Simulation summary

Crystal; Space group; System; Theory; Result
BeCN2; I-4m2; under an applied pressure of 5 GPa; HSE06; ΔV/V0 -4.061 %
HfScB4; P6/mmm; -; HSE06; "density of states within about 0.2 eV of the Fermi energy 0.180 states/eV per atom; VRH shear modulus G 243.8 GPa; Hill Young's modulus EH 539.2 GPa; elastic stiffness c11 599.2 GPa; elastic stiffness c12 46.71 GPa; elastic stiffness c13 81.33 GPa"